Simulation summary

* freestanding (-111)-oriented monoclinic ZrO2 (P21/c) thin film with a thickness of 5 cation layers, 2×1 cell, bare: LDA on r2SCAN+rVV10 geometries (remark: not checked against measurements) surface energy (mean of both faces) 1.3 J/m², energy relative to the bulk monoclinic (P21/c) phase 358.9 meV per cation, magnitude of the difference between its faces' vacuum levels 0.00 eV
* free-standing (001) slab of tetragonal (P42/nmc) Hf0.5Zr0.5O2 with 2 cation layers, indexed on a 3.6 × 3.6 × 5.2 Å cell, Hf and Zr in alternate planes, bare, held to its symmetry: r2SCAN+rVV10 (remark: not checked against measurements; keeps its phase only while its symmetry is held) surface energy (mean of both faces) 1.6 J/m², energy relative to the bulk monoclinic (P21/c) phase 1346.8 meV per cation, magnitude of the difference between its faces' vacuum levels 0.00 eV
* unsupported 7-cation-layer slab model of the rutile (P42/mnm) TiO2 (101) surface, bare: LDA on r2SCAN+rVV10 geometries (remark: not checked against measurements) surface energy (mean of both faces) 1.4 J/m², magnitude of the difference between its faces' vacuum levels 0.01 eV
* freestanding HfO2 membrane with (010) faces and 8 cation layers, derived from the polar oIII polymorph (Pca2_1), polar axis c, in-plane lattice relaxed, with areas as cut, bare: r2SCAN on r2SCAN+rVV10 geometries (remark: not checked against measurements) surface energy (mean of both faces) 2.1 J/m², energy relative to the bulk monoclinic (P21/c) phase 485.5 meV per cation, energy of the crystal that it was cut from relative to the bulk monoclinic (P21/c) phase 61.7 meV per cation, magnitude of the difference between its faces' vacuum levels 0.00 eV
* pentatitanium trisilicide [P63/mcm, #193], (0001) surface, outer planes as cut: Ti3Si3/Ti2/Ti3Si3/Ti2 at depths of 0.0/1.3/2.6/3.8 Å: r2SCAN+rVV10//rev-vdW-DF2 (remark: not checked against measurements) surface energy (at mid-range chemical potentials) 2.2 J/m²
* molybdenum [Im-3m, #229], (701) surface, unreconstructed, vicinal to (100): LDA on rescaled PBEsol geometries (remark: not checked against measurements) surface energy 3.7 J/m² [observed: Mo (Im-3m): mean surface energy 1.96 J/m² (solid at melting point)]
* unsupported w-AlN(10-10) film (P6_3mc, 5 cation layers), bare: r2SCAN+rVV10 (remark: not checked against measurements) surface energy (mean of both faces) 2.6 J/m², energy relative to the bulk wurtzite (P63mc) phase 508.0 meV per cation, magnitude of the difference between its faces' vacuum levels 0.00 eV
* nickel disilicide, (553) surface, fluorite structure, unreconstructed, terrace ending in a whole Si-Ni-Si layer, vicinal to (111), third lowest-energy edge termination in PBEsol at midway chemical potentials, whose least coordinated atom is Si with 4 neighbours, with 1 more Si atom per period than the crystal and its terraces would have: LDA on rescaled PBEsol geometries (remark: not checked against measurements) surface energy (chemical potentials midway between the pure elements' limits) 1.5 J/m²